First-principles data

r²SCAN run on C4Nb5Mo3 [Cm] finished: mean bond length at the Mo site for 3-fold coordination = 2.130 angstrom, mean bond length at the Nb site for 3-fold coordination = 2.179 angstrom